First-principles data

When Co2 F1 P1 [R$\bar{3}$m] is calculated with PBEsol, the lattice parameter a is 2.681 Å, the unit cell dimension c is 19.48 Å, the ρ is 6.896 g/cc and the mean nearest-neighbour distance is 2.216 Å.

We ran PBEsol on Mg3ZnO4 [Cmmm] and found that its G$_{Hill}$ is 105.5 GPa, its E$_{Hill}$ is 260.7 GPa, its Poisson's ratio (Voigt–Reuss–Hill average) is 0.236, its longitudinal wave velocity of the polycrystalline aggregate is 8.282 km s⁻¹ and its polycrystalline transverse sound velocity is 4.870 km s⁻¹.

When Ge1 S1 Se1 Sn1 [Pm] (-2% (001) biaxial strain) is calculated with rev-vdW-DF2, the largest Se–ligand distance in the first coordination shell is 2.816 Å and the strain component in the direction normal to (001) is 1.028 %.

We ran PBEsol on CdMgSSe [P3m1] (+1.5% biaxial strain in the (11-20) plane, other dimensions held) and found that its calculated VBM–CBM gap is 1.2 eV.

When a 2D sheet of Se5 Sn2 Te3 Zr2 is calculated with HSE06, the calculated VBM–CBM gap is 0.0 eV.

We ran SCC-DFTB (tight binding) on silicon [Ia$\bar{3}$] (-1.5% (001) biaxial strain) and found that its calculated VBM–CBM gap is 0.0 eV. In experiments on unstrained Si (BC8, Ia-3), the band gap is 0.03 eV (direct).

When Mn2 N2 Ni3 Pd3 [P4mm] (uniaxial strain ε = +0.8% along [001]) is calculated with SevenNet-l3i5 (machine-learned potential), the atomic volume is 12 Å3/atom.

When NiPdSi2 [P21/m] (on the lattice of NiPdGe2) is calculated with PBE, the mean nearest-neighbour distance is 2.414 Å and the mean radius of the first coordination shell around the silicon site is 2.555 Å.